Calculated properties

At the HSE06 hybrid DFT level, Na_Ca in α-CaF2 (net spin moment: 2 μB for charge +1, 1 μB for charge 0) (remark: such values missed their lab check) shows a 1D effective phonon energy ħΩ, charge +1, +1/0 CCD of 41 meV, a relaxation energy in charge state 0, from the equilibrium geometry of charge state +1 of 3.02 eV, a Huang–Rhys factor S for relaxation in charge state 0 from the geometry of charge state +1 of 83 and a 1D effective phonon energy ħΩ, charge 0, +1/0 CCD of 34 meV. At the r2SCAN meta-GGA level, V_Mg in rock-salt MgO (net spin moment: 2 μB for charge 0, 1 μB for charge -1) (remark: less sure for a partly filled level; such values missed their lab check) shows a 1D effective phonon energy ħΩ, charge 0, 0/-1 CCD of 52 meV, a relaxation energy in charge state -1, from the equilibrium geometry of charge state 0 of 0.52 eV, a Huang–Rhys factor S for relaxation in charge state -1 from the geometry of charge state 0 of 6.3, a 1D effective phonon energy ħΩ, charge -1, 0/-1 CCD of 60 meV and a luminescence band width at 0 K for capture of an electron by the defect with charge 0 of 0.50 eV. At the HSE06 hybrid DFT level, Cu_Zr in monoclinic ZrO2 (net spin moment: 3 μB for charge +2, 2 μB for charge +1) (remark: the same atoms are lower as another defect; the spin is unsure; such values missed their lab check) shows a 1D effective phonon energy ħΩ, charge +2, +2/+1 CCD of 32 meV, a relaxation energy in charge state +1, from the equilibrium geometry of charge state +2 of 1.26 eV, a Huang–Rhys factor S for relaxation in charge state +1 from the geometry of charge state +2 of 30, a 1D effective phonon energy ħΩ, charge +1, +2/+1 CCD of 37 meV and a luminescence band width at 0 K for capture of an electron by the defect with charge +2 of 0.57 eV. According to HSE06 hybrid DFT, O_i in cubic Y2O3 (net spin moment: 1 μB for charge +1, 0 μB for charge 0) (remark: such values missed their lab check) has a 1D effective phonon energy ħΩ, charge +1, +1/0 CCD of 26 meV, a relaxation energy in charge state 0, from the equilibrium geometry of charge state +1 of 1.61 eV, a Huang–Rhys factor S for relaxation in charge state 0 from the geometry of charge state +1 of 45, a 1D effective phonon energy ħΩ, charge 0, +1/0 CCD of 32 meV and a luminescence band width at 0 K for capture of an electron by the defect with charge +1 of 0.53 eV. According to DD-r²SCAN, the Sn_Ga-Zn_Ga associate in indium gallium zinc oxide InGaZnO4 (No. 10) (ordered cations, spin moment of 1 μB in the +1 charge state and 0 μB in the 0 charge state) (remark: such values missed their lab check) has a 1D effective phonon energy ħΩ, charge +1, +1/0 CCD of 26 meV, a relaxation energy in charge state 0, from the equilibrium geometry of charge state +1 of 1.31 eV, a Huang–Rhys factor S for relaxation in charge state 0 from the geometry of charge state +1 of 39, a 1D effective phonon energy ħΩ, charge 0, +1/0 CCD of 30 meV and a luminescence band width at 0 K for capture of an electron by the defect with charge +1 of 0.52 eV. According to r2SCAN meta-GGA, Al_Zr in hafnium zirconium oxide HfZrO4 (No. 7) (net spin moment: 2 μB for charge +1, 1 μB for charge 0) (remark: the same atoms are lower as another defect; one charge would lose its carrier to a band; such values missed their lab check) has a 1D effective phonon energy ħΩ, charge +1, +1/0 CCD of 22 meV, a relaxation energy in charge state 0, from the equilibrium geometry of charge state +1 of 0.96 eV, a Huang–Rhys factor S for relaxation in charge state 0 from the geometry of charge state +1 of 25, a 1D effective phonon energy ħΩ, charge 0, +1/0 CCD of 31 meV and a luminescence band width at 0 K for capture of an electron by the defect with charge +1 of 0.52 eV. At the r2SCAN meta-GGA level, Si_Hf in o-HfO2 (No. 29) (net spin moment: 1 μB for charge +1, 0 μB for charge 0) (remark: such values missed their lab check) shows a 1D effective phonon energy ħΩ, charge +1, +1/0 CCD of 26 meV, a relaxation energy in charge state 0, from the equilibrium geometry of charge state +1 of 1.55 eV, a Huang–Rhys factor S for relaxation in charge state 0 from the geometry of charge state +1 of 48, a 1D effective phonon energy ħΩ, charge 0, +1/0 CCD of 28 meV and a luminescence band width at 0 K for capture of an electron by the defect with charge +1 of 0.56 eV.